At the r²SCAN+rVV10 level, SiMe4 adsorbed on hydroxylated anatase TiO2(001), with 4.7 terminal OH per nm² (coverage 0.78 per nm², intact) (remark: the real surface's reconstruction is left out) shows a deformation energy of the surface of 0.01 eV, a ΔE_def of the adsorbate of 0.01 eV, an adsorbate-slab interaction energy, excluding deformation energies of -0.48 eV and a non-local van der Waals contribution to the adsorption energy of -0.29 eV.
According to scalar-relativistic r²SCAN, the O + Sn system (two neutral atoms in free space) (lowest-lying state found, unrestricted orbitals) has a number of spin-up minus spin-down electrons with the atoms 0.2 Å apart of 2, a number of spin-up minus spin-down electrons with the atoms 0.25 Å apart of 2, a number of spin-up minus spin-down electrons with the atoms 0.3 Å apart of 2, a number of spin-up minus spin-down electrons with the atoms 0.35 Å apart of 2, a number of spin-up minus spin-down electrons with the atoms 0.4 Å apart of 2 and a number of spin-up minus spin-down electrons with the atoms 0.45 Å apart of 2.
At the r²SCAN+rVV10 level, tetrakis(tert-butoxo)hafnium adsorbed on a full inhibitor layer of acetylacetone (enol) (bound by Hacac → C5H7O2* + ½ H2; 2.5 per nm²), less one molecule per cell, on clean (0001) surface of ruthenium (supercell area of 1.57 nm²) (remark: not checked against measurements) shows a ΔE_ads for the molecularly adsorbed state (negative = stable) of -1.29 eV.
According to ωB97X-D3(BJ), gaseous GaH3⁻ (doublet, anion of: gallium trihydride) has an ω_1 (harmonic, 6 modes in ascending order) of 560 1/cm, an ω_2 (harmonic, 6 modes in ascending order) of 750 1/cm, an ω_3 (harmonic, 6 modes in ascending order) of 750 1/cm, an ω_4 (harmonic, 6 modes in ascending order) of 1739 1/cm, an ω_5 (harmonic, 6 modes in ascending order) of 1739 1/cm and an ω_6 (harmonic, 6 modes in ascending order) of 1757 1/cm.
At the DD-RSH-CAM level, a substitutional F impurity (F_Si) in silicon (Si) shows a 300 K emission peak width (FWHM) for capture of a CBM electron by the +1 charge state of 0.19 eV.
According to scalar-relativistic r²SCAN, an isolated pair of neutral K and Hg atoms (lowest electronic state found) has an E(HOMO) at a distance of 1.3 Å of -2.71 eV, an E(HOMO) at a distance of 1.4 Å of -2.61 eV, an E(HOMO) at a distance of 1.5 Å of -2.49 eV, an E(HOMO) at a distance of 1.6 Å of -2.37 eV, an E(HOMO) at a distance of 1.8 Å of -2.16 eV and an E(HOMO) at a distance of 2 Å of -2.00 eV.
At the transition-state theory on r²SCAN+rVV10 level, the reaction O-H* + WF6 → O-WF5* + HF on amorphous HfO₂ with 6.7×10¹⁴ OH/cm² (A = 1.19 nm², P = 10 Pa) (remark: this method missed its lab check on sticking probabilities; a higher saddle may lie on the way; a lower path may exist; one patch of a glass that a learned potential made) shows a log10 of the reverse rate constant in s⁻¹ at 250 °C of 7.9 and a log10 of the reactive sticking probability at 250 °C of 0.0.
At the ωB97M-V without VV10//ωB97X-D3(BJ) level, gaseous SiCl2(OiPr) (name: dichloro(isopropoxo)silicon) shows a magnitude of the dipole moment of 2.64 D.
At the HSE06-D3(BJ)//r²SCAN+rVV10 level, the reaction O-H* + O-Hf(NEtMe)3* → (O)2Hf(NEtMe)2* + HNEtMe (later ligand exchange; following O-H* + Hf(NEtMe)4 → O-Hf(NEtMe)3* + HNEtMe; the grafted Hf is bonded to one O and one OH of the surface) on hydroxylated (101) surface of α-cristobalite SiO₂, 4.9 OH nm⁻², all single silanols (surface supercell of 1.63 nm²) (remark: r2SCAN+rVV10 missed its lab check on barriers) shows a ΔE‡ (from an intermediate) of 0.03 eV, an E_a,rev (from adsorbed products) of 0.39 eV and a maximum uphill energy along the full pathway through desorption, from any state to any later one of 0.21 eV.
At the r2SCAN meta-GGA level, an O atom (bonded to 1 In, 1 Ga and 1 Zn; 3.77 Å from the defect) at interstitial H (charge -1; as a hydroxyl; nearest metals Ga at 2.3 Å, Zn at 2.5 Å, Ga at 2.7 Å, Ga at 2.8 Å and Zn at 3.0 Å) in low-density a-InGaZnO₄ (ρ = 4.75 g/cm³) (remark: such values missed their lab check; a learned potential made the glass; it may ionize in a larger cell; metals trap two of the electrons, and in HSE06 such forms are almost never as stable as charge +1; includes a lasting rearrangement of the glass) shows a ¹⁷O quadrupole coupling constant (C_Q) of 6.14 MHz and an EFG asymmetry parameter η of 0.16.
According to r2SCAN meta-GGA, an O atom (neighbours Ga at 1.88 Å (which has 4 O), Ga at 1.89 Å (4 O), In at 2.08 Å (5 O); 2.37 Å from the defect) at interstitial H (charge -1; as H on metal; nearest metals Ga at 1.7 Å, Ga at 2.2 Å, In at 2.3 Å, In at 2.9 Å and Ga at 3.1 Å) in a-In-Ga-O (cation ratio In:Ga = 1:1) (remark: not checked against measurements; a learned potential made the glass; usually not the lowest form at this charge; includes a lasting rearrangement of the glass; without the cell's charged background, about 0.2 eV higher per unit of positive charge; with the core hole its sign may differ) has an initial-state O 1s core-level shift (CLS) from the mean O binding energy in the defect-free film of -0.29 eV and an O 1s binding energy shift in the initial-state approximation, relative to the same atom without the defect of -0.43 eV.
According to DFT-LDA, polar orthorhombic (Pca21) HfO₂ with Gd on 12.5% of the cation sites and Ta on 12.5% of the cation sites (stress-free, one Hf₂₄Gd₄Ta₄O₆₄ SQS, homogeneous ferroelectric reversal, oxygen shifting across the cation planes via the Pbcm phase) (remark: not checked against measurements) has a polarization reversal barrier of 140.8 meV per formula unit, a ΔE between final and initial polarization states, E_final − E_initial, with dopants kept on their original sites of 0.6 meV per formula unit and a switched charge density along c divided by two (P_s) of 67.0 μC cm⁻².
According to HSE06 ΔSCF on r²SCAN geometries, substitutional C on the Al site complexed with an O interstitial (C_Al–Oᵢ) in α-aluminum oxide (charge +1, atom: Al with 5 O at 1.81 to 1.94 Å, 3.8 Å from the defect) (remark: such values missed their lab check, which had only other elements) has an Al 2p core-level shift relative to the perfect crystal of 0.82 eV.
According to LAK + Landauer transport, interstitial N at the (211) twin boundary in θ-CuAl2 (with 1.36 solute atoms per square nanometre) (remark: the same calculation in r2SCAN missed its lab check on pure metals' clean boundaries; may include another fault beside the boundary; may not be converged) has a RA_doped − RA_clean of 0.052 fΩ m², an areal resistance of 1.00 fΩ m², a R̄ of 48.3 % and a conductance per area from the Landauer formula of 0.4827 ×10¹⁵ S/m².
According to rev-vdW-DF2//r²SCAN+rVV10, the reaction N-SiH(NMe2)2* + H → N-SiH(NMe2)* + HNMe2 (ligand's removal by a hydrogen atom; following N-H* + SiH(NMe2)3 → N-SiH(NMe2)2* + HNMe2; the grafted Si is bonded to one NH of the surface) on NH₂/NH-terminated β-Si₃N₄(0001) (6.0 NH₂ nm⁻², 6.0 NH nm⁻²) (surface supercell of 1.50 nm²) (remark: not checked against measurements) has an energy of adsorption before reaction, with negative values for bound states of -0.28 eV and a ΔE_rxn from the separated reactants to the separated products of -0.15 eV.
At the scalar-relativistic r²SCAN level, the Cu + Y system (two neutral atoms in free space) (lowest-lying state found, unrestricted orbitals) shows a number of spin-up minus spin-down electrons with the atoms 1.2 Å apart of 2, a number of spin-up minus spin-down electrons with the atoms 1.3 Å apart of 2, a number of spin-up minus spin-down electrons with the atoms 1.4 Å apart of 2, a number of spin-up minus spin-down electrons with the atoms 1.5 Å apart of 2, a number of spin-up minus spin-down electrons with the atoms 1.6 Å apart of 2 and a number of spin-up minus spin-down electrons with the atoms 1.8 Å apart of 2.
At the r²SCAN+rVV10 level, HfCl₄ adsorbed on the bare (111) facet of Ir (coverage 0.98 × 10¹⁴ cm⁻², molecular state) shows a shortest Hf_ads–Ir_surf bond distance of 2.54 Å, a shortest Cl_ads–Ir_surf bond distance of 2.46 Å and a largest Δd(Hf-Cl) on adsorption of 0.210 Å.
At the r²SCAN+rVV10 level, one Xe atom in organosilicate glass (SiCOH) with two methyl groups to three Si (modelled as Si27C18O45H54) (at one cell's lowest site, centred 2.69 Å from the nearest atom of the undisturbed glass, closest contact Xe to H 2.98 Å, at rest) (remark: the glass is a bond-switching model) shows a highest harmonic normal-mode frequency of the gas species with the glass network fixed of 70 1/cm, a 2nd highest harmonic frequency of the guest (host atoms fixed) of 60 1/cm and a 3rd highest guest harmonic frequency in the frozen-host approximation of 40 1/cm.
According to r²SCAN+rVV10, Pca2₁ HfO₂ with 6.25% Fe on cation sites, compensated by vacancies on 1.56% of O sites (unstressed, one Hf₃₀Fe₂O₆₃ SQS, +P to −P along the lowest unconstrained path located, 32 f.u. switched) (remark: not checked against measurements) has a polarization reversal barrier of 45.5 meV per formula unit.
At the HSE06 + Boltzmann transport with a constant relaxation time level, LuPdIn [P-62m] (r2SCAN structure) (remark: the same calculation in r2SCAN missed its lab check on Hall coefficients for a constant mean free path; the mean Hall coefficient's sign depends on the scattering that is assumed; so anisotropic that a polycrystal's value can lie far from the mean) shows a weak-field ordinary Hall coefficient at 295 K with the magnetic field along the a axis of 1.30 ×10⁻¹⁰ m³/C, an ordinary Hall resistivity per unit field ρ_H/B at 295 K for weak B along c (negative for electron-like conduction) of 5.66 ×10⁻¹⁰ m³/C and an orientationally averaged weak-field ordinary Hall coefficient at 295 K of 2.75 ×10⁻¹⁰ m³/C.
According to ωB97M-V//ωB97X-D3(BJ), the gas-phase ion-pair formation e⁻ + CF3CF=CHF → CF3CFCH⁺ (rearranged) + F⁻ + e⁻ (parent molecule: (Z)-1,2,3,3,3-pentafluoropropene) (remark: not checked against measurements) has a 0 K thermochemical threshold energy of 9.65 eV.
At the LC-ωPBE-D3(BJ)/SMD//B3LYP-D4 level, the aqueous cleavage of the In-O bond of In(OH)2(H2O)-OSn(OH)3 (a cluster model of an oxide of In, Ga, Zn or Sn, such as IGZO or ITO) by HF2⁻ (microsolvated by 3 extra waters, 1 mol/L etchant, metal binds the entering ligand first) (remark: this method missed its lab check; the change with temperature is unreliable; rough, as its top isn't a saddle; the metal has fewer neighbors than in many solids, so may react far more easily than its film; the metal may hold too few waters; ωB97M-V's barriers on metals are below measured ones; forms with a further bridge, which can be much lower, were left out) shows a log10 of the Eyring rate constant per bond (s⁻¹) at 80 °C and 1 M etchant of 8.0.
According to r²SCAN+rVV10, the Cl-on-Se substitutional defect in suspended monolayer 2H-WSe₂ subjected to 2% equibiaxial tension (remark: depends on the cell's size; a carrier spreads over the cell; not checked against measurements) has a defect formation energy in the neutral charge state, with chemical potentials set by Cl₂ gas and solid Se of 1.02 eV.
According to r²SCAN-D4//ωB97X-D3(BJ), the gas-phase ion-pair formation e⁻ + AlMe2(OH) → AlMe2⁺ + OH⁻ + e⁻ (remark: not checked against measurements) has a 0 K thermochemical threshold energy of 10.06 eV.